When interstitial H in amorphous Ga-Zn oxide (Ga:Zn = 1:2) (156-atom sample no. 1, Fermi level at the conduction band minimum, against ½H2) is calculated with HSE06 (relaxed in HSE06) (remark: a learned potential made the glass; not checked against measurements), the min. E_f over sites (charge state +1) is -0.41 eV, the formation energy at the most stable site in charge state -1 (hydride only at charge -1) is 0.09 eV and the formation energy of a hydroxyl with two nearby trapped electrons at the most stable site in charge state -1 is 0.10 eV.

When an O vacancy in amorphous InGaZnO4 (168-atom sample no. 4, Fermi level at the conduction band minimum, against ½O2) is calculated with DD-PBE0 (remark: a learned potential made the glass; not checked against measurements), the min. E_f over sites (charge state +2) is 3.09 eV and the min. E_f over sites (charge state 0) is 2.79 eV.

When V_O in amorphous In-Ga-O (In:Ga = 1:1 at. ratio) (E_F at CBM, ½O₂ as reference state, 180-atom structure no. 7) is calculated with DFT (r2SCAN) (remark: a learned potential made the glass; not checked against measurements; corrected for the glass's own relaxation), the min. E_f over sites (charge state +2) is 1.80 eV.

We ran DFT (r2SCAN) on H interstitial in an amorphous In-Ga mixed oxide (In:Ga = 3:1 by moles of metal) (E_F at CBM, ½H₂ as reference state, 180-atom structure no. 7) (remark: a learned potential made the glass; not checked against measurements; the trap may ionise in a larger cell; includes a lasting rearrangement of the glass) and found that its formation energy of a hydroxyl with two nearby trapped electrons at the most stable site in charge state -1 is 0.51 eV.

When oxygen vacancy in amorphous Ga₂O₃ (E_F at CBM, ½O₂ as reference state, 180-atom structure no. 4) is calculated with HSE06 (relaxed in HSE06) (remark: a learned potential made the glass; not checked against measurements), the min. E_f over sites (charge state 0) is 2.87 eV.

When H interstitial in an amorphous Ga-Zn mixed oxide (Ga:Zn = 1:5 by moles of metal) (E_F at CBM, ½H₂ as reference state, 150-atom structure no. 5) is calculated with hybrid DFT (HSE06) (remark: a learned potential made the glass; not checked against measurements), the min. E_f over sites (charge state +1) is -0.82 eV and the formation energy at the most stable site in charge state -1 (hydride only at charge -1) is 0.51 eV.

When H interstitial in an amorphous In-Zn mixed oxide (In:Zn = 1:1 by moles of metal) (E_F at CBM, ½H₂ as reference state, 162-atom structure no. 6) is calculated with DD-PBE0 (remark: a learned potential made the glass; not checked against measurements), the min. E_f over sites (charge state +1) is -0.92 eV, the formation energy at the most stable site in charge state -1 (hydride only at charge -1) is 0.24 eV and the formation energy of a hydroxyl with two nearby trapped electrons at the most stable site in charge state -1 is -0.22 eV.

We ran DD-PBE0 on V_O in amorphous In-Ga-O (In:Ga = 1:5 at. ratio) (E_F at CBM, ½O₂ as reference state, 180-atom structure no. 4) (remark: a learned potential made the glass; not checked against measurements) and found that its min. E_f over sites (charge state 0) is 2.71 eV.

We ran DD-PBE0 on O-vacancy defect in a-In-Ga-Zn-O of metal composition In:Ga:Zn = 2:3:1 (atomic) (E_F at CBM, ½O₂ as reference state, 174-atom structure no. 5) (remark: a learned potential made the glass; not checked against measurements) and found that its min. E_f over sites (charge state +2) is 2.95 eV and its min. E_f over sites (charge state 0) is 2.78 eV.

When an O vacancy in amorphous In-Ga-Zn oxide (In:Ga:Zn = 2:1:1) (171-atom sample no. 5, Fermi level at the conduction band minimum, against ½O2) is calculated with HSE06 (relaxed in HSE06) (remark: a learned potential made the glass; not checked against measurements; corrected for the glass's own relaxation), the min. E_f over sites (charge state +2) is 2.15 eV.

We ran hybrid DFT (HSE06) on H interstitial in an amorphous In-Zn mixed oxide (In:Zn = 1:5 by moles of metal) (E_F at CBM, ½H₂ as reference state, 150-atom structure no. 3) (remark: a learned potential made the glass; not checked against measurements; includes a lasting rearrangement of the glass) and found that its formation energy of a hydroxyl with two nearby trapped electrons at the most stable site in charge state -1 is -0.17 eV.

We ran DD-PBE0 on V_O in amorphous Ga-Zn-O (Ga:Zn = 2:1 at. ratio) (E_F at CBM, ½O₂ as reference state, 168-atom structure no. 1) (remark: a learned potential made the glass; not checked against measurements) and found that its min. E_f over sites (charge state +2) is 4.32 eV and its min. E_f over sites (charge state 0) is 2.87 eV.

We ran DD-PBE0 on an O vacancy in amorphous In-Ga-Zn oxide (In:Ga:Zn = 4:1:1) (174-atom sample no. 1, Fermi level at the conduction band minimum, against ½O2) (remark: a learned potential made the glass; not checked against measurements) and found that its min. E_f over sites (charge state 0) is 2.44 eV.

When O-vacancy defect in a-In-Ga-Zn-O of metal composition In:Ga:Zn = 5:1:6 (atomic) (E_F at CBM, ½O₂ as reference state, 162-atom structure no. 2) is calculated with hybrid DFT (HSE06) (remark: a learned potential made the glass; not checked against measurements; corrected for the glass's own relaxation), the min. E_f over sites (charge state +2) is 1.45 eV.

When O-vacancy defect in a-In-Ga-Zn-O of metal composition In:Ga:Zn = 4:2:3 (atomic) (E_F at CBM, ½O₂ as reference state, 168-atom structure no. 1) is calculated with DFT (r2SCAN) (remark: a learned potential made the glass; not checked against measurements), the min. E_f over sites (charge state 0) is 2.92 eV.

We ran DFT (r2SCAN) on interstitial H in amorphous In-Ga-Zn oxide (In:Ga:Zn = 2:2:1) (168-atom sample no. 5, Fermi level at the conduction band minimum, against ½H2) (remark: a learned potential made the glass; not checked against measurements) and found that its min. E_f over sites (charge state +1) is -1.37 eV and its formation energy at the most stable site in charge state -1 (hydride only at charge -1) is 0.59 eV.